[GLLB-SC] InOCl, nanosheet, +2.4% biaxial strain in its plane: computed band gap Eg = 4.52 eV